crystal; space group; system; functional; remark; result
Sn2TeSe6; C2/m; n-type carriers; r2SCAN with spin–orbit coupling; The undoped crystal's own electrons and holes change the coefficient by 10 μV/K or more up to 10¹⁹ per cm³ at 600 K and up to 10²⁰ at 900 K, and the second set's often at heavier doping and lower temperature too. Those values hang on the gap, and on giving electrons and holes the same relaxation time. r2SCAN usually makes a gap too narrow. HSE06 gives these bands a gap of 0.58 eV; "highest power factor over relaxation time (300 K) 9.4 ×10¹⁰ W/(m K² s); highest power factor over relaxation time (600 K) 28 ×10¹⁰ W/(m K² s); highest power factor over relaxation time (900 K) 44 ×10¹⁰ W/(m K² s)"
InVO2(SeO3)2; Pm; n-type carriers; r2SCAN with spin–orbit coupling; -; "highest power factor over relaxation time (300 K) 13 ×10¹⁰ W/(m K² s); highest power factor over relaxation time (600 K) 19 ×10¹⁰ W/(m K² s); highest power factor over relaxation time (900 K) 22 ×10¹⁰ W/(m K² s)"
BN; Fmm2; positive charge carriers (holes); r2SCAN with spin–orbit coupling; -; "highest power factor over relaxation time (300 K) 10 ×10¹⁰ W/(m K² s); highest power factor over relaxation time (600 K) 35 ×10¹⁰ W/(m K² s); highest power factor over relaxation time (900 K) 70 ×10¹⁰ W/(m K² s)"
Ba3Ag2Te4; C2/m; n-type carriers; HSE06 with spin–orbit coupling; -; "highest power factor over relaxation time (300 K) 5.5 ×10¹⁰ W/(m K² s); highest power factor over relaxation time (600 K) 14 ×10¹⁰ W/(m K² s); highest power factor over relaxation time (900 K) 22 ×10¹⁰ W/(m K² s)"
CuIn4SbS8; R3m; n-type carriers; HSE06 with spin–orbit coupling; -; "highest power factor over relaxation time (300 K) 1.8 ×10¹⁰ W/(m K² s); highest power factor over relaxation time (600 K) 4.8 ×10¹⁰ W/(m K² s); highest power factor over relaxation time (900 K) 8.4 ×10¹⁰ W/(m K² s)"
Dy2CdGe2; P4/mbm; electrons; HSE06 hybrid DFT; -; highest power factor over relaxation time (300 K) 0.0019 ×10¹⁰ W/(m K² s)
BiGaS3; Ama2; n-type carriers; r2SCAN with spin–orbit coupling; -; "highest power factor over relaxation time (300 K) 5.0 ×10¹⁰ W/(m K² s); highest power factor over relaxation time (600 K) 12 ×10¹⁰ W/(m K² s); highest power factor over relaxation time (900 K) 18 ×10¹⁰ W/(m K² s)"
GaAlP2; P-4m2; positive charge carriers (holes); HSE06 with spin–orbit coupling; -; "highest power factor over relaxation time (300 K) 18 ×10¹⁰ W/(m K² s); highest power factor over relaxation time (600 K) 50 ×10¹⁰ W/(m K² s); highest power factor over relaxation time (900 K) 88 ×10¹⁰ W/(m K² s)"
B2 ScRh; Pm-3m; positive charge carriers (holes); r2SCAN with spin–orbit coupling; The undoped crystal's own electrons and holes change the coefficient by 10 μV/K or more up to 10²¹ per cm³ at 300 K, up to 10²¹ at 600 K and up to 10²¹ at 900 K, and the second set's often at heavier doping and lower temperature too. Those values, of which some even have their sign reversed, hang on the overlap, and on giving electrons and holes the same relaxation time; highest power factor over relaxation time (300 K) 2.8e-06 ×10¹⁰ W/(m K² s)
BaTiO3; P21/m; holes; HSE06 with spin–orbit coupling; -; "highest power factor over relaxation time (300 K) 12 ×10¹⁰ W/(m K² s); highest power factor over relaxation time (600 K) 25 ×10¹⁰ W/(m K² s); highest power factor over relaxation time (900 K) 32 ×10¹⁰ W/(m K² s)"
Cd2TeS; P-4m2; holes; HSE06 with spin–orbit coupling; -; highest power factor over relaxation time (with a coefficient of at least 100 microvolt per K, 300 K) 3.2 ×10¹⁰ W/(m K² s)
AgInP2Se6; P-31c; electrons; r2SCAN with spin–orbit coupling; The undoped crystal's own electrons and holes change the coefficient by 10 μV/K or more up to 10¹⁸ per cm³ at 900 K, and the second set's often at heavier doping and lower temperature too. Those values hang on the gap, and on giving electrons and holes the same relaxation time. r2SCAN usually makes a gap too narrow. HSE06 gives these bands a gap of 1.42 eV; "highest power factor over relaxation time (with a coefficient of at least 100 microvolt per K, 300 K) 1.9 ×10¹⁰ W/(m K² s); highest power factor over relaxation time (with a coefficient of at least 100 microvolt per K, 600 K) 5.1 ×10¹⁰ W/(m K² s); highest power factor over relaxation time (with a coefficient of at least 100 microvolt per K, 900 K) 11 ×10¹⁰ W/(m K² s)"
Sr3Te4O11; P-1; holes; HSE06 with spin–orbit coupling; -; "highest power factor over relaxation time (300 K) 7.8 ×10¹⁰ W/(m K² s); highest power factor over relaxation time (600 K) 8.5 ×10¹⁰ W/(m K² s); highest power factor over relaxation time (900 K) 7.1 ×10¹⁰ W/(m K² s)"
Li2CuAs; P63/mmc; positive charge carriers (holes); r2SCAN with spin–orbit coupling; The undoped crystal's own electrons and holes change the coefficient by 10 μV/K or more up to 10²¹ per cm³ at 300 K, up to 10²¹ at 600 K and up to 10²¹ at 900 K, and the second set's often at heavier doping and lower temperature too. Those values hang on the overlap, and on giving electrons and holes the same relaxation time. r2SCAN can close a real gap. HSE06 gives these bands no gap; "highest power factor over relaxation time (300 K) 4.8 ×10¹⁰ W/(m K² s); highest power factor over relaxation time (600 K) 12 ×10¹⁰ W/(m K² s); highest power factor over relaxation time (900 K) 20 ×10¹⁰ W/(m K² s)"
Bi2GeS4; R-3m; electrons; r2SCAN with spin–orbit coupling; The undoped crystal's own electrons and holes change the coefficient by 10 μV/K or more up to 10¹⁸ per cm³ at 600 K and up to 10¹⁹ at 900 K, and the second set's often at heavier doping and lower temperature too. Those values hang on the gap, and on giving electrons and holes the same relaxation time. r2SCAN usually makes a gap too narrow. HSE06 gives these bands a gap of 0.73 eV; highest power factor over relaxation time (with a coefficient of at least 100 microvolt per K, 900 K) 11 ×10¹⁰ W/(m K² s)
C2H6KN4O4P; Fdd2; n-type carriers; HSE06 with spin–orbit coupling; The electrons are so heavy that they may hop rather than move in bands, which the calculation assumes; "highest power factor over relaxation time (300 K) 9.2 ×10¹⁰ W/(m K² s); highest power factor over relaxation time (600 K) 12 ×10¹⁰ W/(m K² s); highest power factor over relaxation time (900 K) 13 ×10¹⁰ W/(m K² s)"